DFT results

Formula & Space group & System & measured & Method & Remark & Theoretical bandgap energy [eV] \\
\hline
Ni3Sb & I4/mmm & - & - & HSE06 hybrid DFT & - & 0.00 \\
Be2ZnHg5S8 & C2, no. 5 & - & - & HSE06 hybrid DFT & - & 1.70 \\
LiNbO3-type MgTiO3 & - & (0001) biaxial strain, ε = -1% & unstrained MgTiO3 (geikielite, R-3): band gap = 3.7 eV & r2SCAN meta-GGA & - & 3.90 \\
In3Al3As4P2 & Cm, no. 8 & at 2 GPa & - & mBEEF & - & 1.56 \\
Cs2PbGe2Te4 & C2/m, no. 12 & - & - & r2SCAN meta-GGA & - & 0.72 \\
C6H8Cl6Cu2N4 & P-1, no. 2 & (001) biaxial strain, ε = -0.8% & - & HSE06+D3(BJ) & not the ground state & 2.50 \\
Pb2TiO4 & I4/mmm, no. 139 & lattice fixed to that of Ca2TiO4 & - & HSE03 & - & 1.75 \\
Cr2MoVN4 & P3m1, no. 156 & P3m1-type order, 9% pairs of dissimilar atoms & - & HSE06 hybrid DFT & - & 0.00 \\
Mg3NiO4 & Cmmm, no. 65 & - & - & N12-SX & - & 4.78 \\
Na3GaI4 & I4/mmm & -1.5% uniaxial strain along [110] & - & DFT-LDA & - & 2.00 \\
Ba2SrInO & P4/mmm, no. 123 & - & - & HSE06 hybrid DFT & - & 0.00 \\
NpB2Ge & R-3m, no. 166 & - & - & HSE06 hybrid DFT & - & 0.00 \\